Crystal  Space group  Method  Remark  Mixing enthalpy with respect to C2/m Lu<sub>4</sub>S<sub>4</sub>TeSe and C2/m La<sub>4</sub>S<sub>4</sub>TeSe [meV atom⁻¹]
La3LuS4TeSe  P1  optB88-vdW  doubtful: it includes the strain energy of another functional's geometry  19.26